{"compound": "AlB2-type B2Ti", "system": "Ti-site Al (Al_Ti), 1 in 8", "method": "PBEsol", "substitution energy [eV]": 3.57}
{"compound": "MoPd3", "space_group": "#139", "method": "PBEsol", "volume [Å³/atom]": 14.5}
{"compound": "S2Sc4Zn", "space_group": "#63", "system": "neutral vacancy on the Sc sublattice (V_Sc) (next to 2 S and 2 Zn), 28-atom cell, from the pure elements", "method": "HSE06", "remark": "doubtful: it includes the strain energy of another functional's geometry", "defect formation energy [eV]": 2.59}
{"compound": "(100) Co2PtRh surface", "space_group": "#119", "system": "3.7 Å film", "method": "r²SCAN+rVV10", "net moment [μB/atom]": 1.49}
{"compound": "LaNi2ScSn2", "space_group": "#12", "system": "neutral vacancy on the Sc sublattice (V_Sc), 24-atom cell", "method": "r2SCAN", "mean outward shift of the defect site's first shell of neighbours [Å]": -0.037, "largest shift of a host atom [Å]": 0.212}
{"compound": "Mo3S6Se2W", "space_group": "#44", "system": "neutral vacancy on the S sublattice (V_S) (site 2 of 3), 24-atom cell, from the pure elements", "method": "rVV10", "defect formation energy [eV]": 3.07}
{"compound": "Ag3Bi3S8Zr", "space_group": "#166", "method": "r²SCAN+rVV10", "mean electron mass [m_e]": 0.26}
{"compound": "(100) Au2Cu2Sn surface", "space_group": "#127", "system": "3.5 Å film", "method": "r2SCAN", "surface energy [J/m2]": 1.01}
{"compound": "As3GaIn5P3", "space_group": "#6", "system": "In-site Cd (Cd_In) (site 2 of 5), 1 in 10", "method": "r2SCAN", "remark": "doubtful", "net spin moment of the cell [μB]": 0.393, "largest spin moment on one atom [μB]": 0.067}
{"compound": "YScCr2O8", "space_group": "I-4m2", "system": "(100) surface, 6.9 Å film", "method": "r2SCAN", "net moment [μB/atom]": 0.17}
{"compound": "PbB2ZrO6", "space_group": "R-3", "system": "neutral O vacancy, 30-atom cell, from the pure elements", "method": "PBEsol", "defect formation energy [eV]": 6.09}
{"compound": "(100) AlRh2Ti surface", "space_group": "#139", "system": "6.2 Å film", "method": "mBEEF", "calculated band gap [eV]": 0.00}
{"compound": "scheelite-type LuO4V", "space_group": "#88", "system": "Lu-site Ti (Ti_Lu), 1 in 4", "method": "PBEsol", "net spin moment of the cell [μB]": 0.990, "largest spin moment on one atom [μB]": 0.254}
{"compound": "Ni2AuCu", "space_group": "I-4m2", "method": "HSE06", "calculated band gap [eV]": 0.00}
{"compound": "NbMoSi", "space_group": "Pnma", "system": "(001) surface, 12.0 Å film", "method": "r²SCAN+rVV10", "surface energy [J/m2]": 2.83}
{"compound": "(110) CoInRhSc surface", "space_group": "#216", "system": "11.0 Å film", "method": "HSE06", "remark": "doubtful", "density of states within about 0.2 eV of the Fermi level [states/eV per atom]": 0.404}
{"compound": "Pt5Rh3", "space_group": "#5", "system": "neutral Rh-on-Pt antisite defect (Rh_Pt) (next to 4 Pt and 8 Rh), 32-atom cell", "method": "r2SCAN", "mean outward shift of the defect site's first shell of neighbours [Å]": -0.020, "largest shift of a host atom [Å]": 0.025}
{"compound": "Fe3Pt2Pd2Ni3", "space_group": "P4mm", "method": "EAM (force field)", "remark": "doubtful: it relaxed to a cell whose proportions differ from the given one's by over 8%", "elastic constant C44 [GPa]": 97.35, "Poisson's ratio (Hill average)": 0.373}
{"compound": "Nb3S8Ta", "space_group": "#71", "method": "r2SCAN", "energy of formation [eV/atom]": -1.08}
{"compound": "AgAuMgZr", "space_group": "#216", "system": "Zr-site Nb (Nb_Zr), 1 in 8", "method": "PBEsol", "density of states within about 0.4 eV of the Fermi level [states/eV per atom]": 0.451}
{"compound": "(110) Ag5Mg4Zr surface", "space_group": "#123", "system": "8.9 Å film", "method": "r2SCAN", "mean distance to the nearest neighbour [Å]": 2.824, "distance between the film's outermost nuclei [Å]": 7.170, "shortest distance between two atoms [Å]": 2.773}
{"compound": "MgO4SnZn2", "space_group": "#8", "system": "Zn-site Cd (Cd_Zn) (site 2 of 2), 1 in 8", "method": "HSE06", "calculated widest gap near the Fermi level [eV]": 1.994, "calculated gap between filled and empty levels [eV]": 1.994}
{"compound": "CNbRu", "space_group": "#129", "method": "r²SCAN+SOC", "density of states within about 0.4 eV of the Fermi level [states/eV per atom]": 0.595}
{"compound": "L12 CrNi3", "system": "neutral Cr-on-Ni antisite defect (Cr_Ni), 32-atom cell, Cr-rich", "method": "SevenNet-0 (machine-learned potential)", "defect formation energy [eV]": 0.17}